PBEsol on HSE06 bands + spin-orbit coupling predicts that wurtzite AlN (P63mc) (-2% uniaxial strain along [0001]) has an electron mobility at 300 K (mean over directions) of 676.1 cm²/(V s), an electron mobility at 300 K (along the stress) of 388.8 cm²/(V s), an electron mobility at 300 K (across the stress, on average) of 819.8 cm²/(V s), a hole mobility at 300 K (mean over directions) of 78.41 cm²/(V s), a hole mobility at 300 K (along the stress) of 158.6 cm²/(V s) and a hole mobility at 300 K (across the stress, on average) of 38.33 cm²/(V s). In the lab, unstrained AlN (P63mc) shows an electron mobility of 425 cm²/(V s). In the lab, unstrained AlN (wurtzite, P63mc) shows a hole mobility of 14 cm²/(V s) (300 K, intrinsic).

PBEsol on HSE06 bands + spin-orbit coupling gives delafossite AgAlO2 (R-3m) ((10-10) in-plane biaxial strain of -0.75%) an electron mobility at 300 K (mean over directions) of 95.12 cm²/(V s), an electron mobility at 300 K (in the strained plane, on average) of 113.9 cm²/(V s) and an electron mobility at 300 K (normal to the strained plane) of 57.58 cm²/(V s).

PBEsol on HSE06 bands + spin-orbit coupling gives rhombohedral SnSi3 (R3m) ((0001) in-plane biaxial strain of -1.6%) (remark: doubtful) an electron mobility at 300 K (mean over directions) of 700.8 cm²/(V s) and an electron mobility at 300 K (in the strained plane, on average) of 642.9 cm²/(V s).

PBEsol on HSE06 bands + spin-orbit coupling predicts that orthorhombic AlBP2 (Pmn21) has an electron mobility at 300 K (mean over directions) of 187.3 cm²/(V s), an electron mobility at 300 K (along the stress) of 67.67 cm²/(V s), an electron mobility at 300 K (across the stress, on average) of 247.1 cm²/(V s), a hole mobility at 300 K (mean over directions) of 259.3 cm²/(V s), a hole mobility at 300 K (along the stress) of 120.5 cm²/(V s) and a hole mobility at 300 K (across the stress, on average) of 328.7 cm²/(V s).

PBEsol on HSE06 bands + spin-orbit coupling gives CdI2-type HfS2 an electron mobility at 300 K (mean over directions) of 28.45 cm²/(V s), an electron mobility at 300 K (in the basal plane) of 36.74 cm²/(V s), an electron mobility at 300 K (along c) of 11.86 cm²/(V s), a hole mobility at 300 K (mean over directions) of 21.65 cm²/(V s), a hole mobility at 300 K (in the basal plane) of 9.141 cm²/(V s) and a hole mobility at 300 K (along c) of 46.67 cm²/(V s).

PBEsol on HSE06 bands + spin-orbit coupling gives trigonal GaAlBP3 (P3m1) ((0001) in-plane biaxial strain of +0.75%) an electron mobility at 300 K (mean over directions) of 198.5 cm²/(V s), an electron mobility at 300 K (in the strained plane, on average) of 209.9 cm²/(V s), an electron mobility at 300 K (normal to the strained plane) of 175.8 cm²/(V s), a hole mobility at 300 K (mean over directions) of 352.6 cm²/(V s), a hole mobility at 300 K (in the strained plane, on average) of 457.6 cm²/(V s) and a hole mobility at 300 K (normal to the strained plane) of 142.7 cm²/(V s).

PBEsol on HSE06 bands + spin-orbit coupling gives tetragonal YScIn2N4 (P4mm) (-2% uniaxial deformation along [001]) (remark: doubtful) an electron mobility at 300 K (mean over directions) of 116.2 cm²/(V s), an electron mobility at 300 K (across the stress, on average) of 174.3 cm²/(V s) and a hole mobility at 300 K (along the stress) of 98.20 cm²/(V s).

PBEsol on HSE06 bands + spin-orbit coupling predicts that hexagonal RbAgTe (P63/mmc) has an electron mobility at 300 K (mean over directions) of 444.5 cm²/(V s), an electron mobility at 300 K (in the basal plane) of 571.1 cm²/(V s), an electron mobility at 300 K (along c) of 191.4 cm²/(V s), a hole mobility at 300 K (mean over directions) of 129.2 cm²/(V s), a hole mobility at 300 K (in the basal plane) of 184.0 cm²/(V s) and a hole mobility at 300 K (along c) of 19.78 cm²/(V s).

PBEsol on HSE06 bands + spin-orbit coupling predicts that NiAs-type MgSe ((0001) in-plane biaxial strain of +2%) has an electron mobility at 300 K (mean over directions) of 380.9 cm²/(V s), an electron mobility at 300 K (in the strained plane, on average) of 403.6 cm²/(V s), an electron mobility at 300 K (normal to the strained plane) of 335.3 cm²/(V s), a hole mobility at 300 K (mean over directions) of 30.35 cm²/(V s), a hole mobility at 300 K (in the strained plane, on average) of 14.30 cm²/(V s) and a hole mobility at 300 K (normal to the strained plane) of 62.45 cm²/(V s).

PBEsol on HSE06 bands + spin-orbit coupling predicts that trigonal CdZnTe2 (P3m1) has an electron mobility at 300 K (mean over directions) of 1107 cm²/(V s), an electron mobility at 300 K (in the basal plane) of 1102 cm²/(V s), an electron mobility at 300 K (along c) of 1116 cm²/(V s), a hole mobility at 300 K (mean over directions) of 145.3 cm²/(V s), a hole mobility at 300 K (in the basal plane) of 184.4 cm²/(V s) and a hole mobility at 300 K (along c) of 67.01 cm²/(V s).

PBEsol on HSE06 bands + spin-orbit coupling predicts that cubic GeSi7 (P-43m) (+2.4% uniaxial deformation along [111]) (remark: doubtful) has an electron mobility at 300 K (mean over directions) of 1670 cm²/(V s), an electron mobility at 300 K (along the stress) of 2659 cm²/(V s), an electron mobility at 300 K (across the stress, on average) of 1176 cm²/(V s), a hole mobility at 300 K (mean over directions) of 1208 cm²/(V s), a hole mobility at 300 K (along the stress) of 428.0 cm²/(V s) and a hole mobility at 300 K (across the stress, on average) of 1597 cm²/(V s).

PBEsol on HSE06 bands + spin-orbit coupling gives half-Heusler TaIrGe ((110) in-plane biaxial strain of +0.8%) an electron mobility at 300 K (mean over directions) of 510.7 cm²/(V s).